MgSiO3 in C2/c was studied in HSE06, where its calculated band gap equals 6.11 eV. In experiments on MgSiO3 (enstatite, Pbca), the band gap is 8.8 eV (300 K, normal-incidence specular reflectance).
NiSc8Al7F48 in #148 was studied in r2SCAN, where its calculated band gap equals 1.25 eV.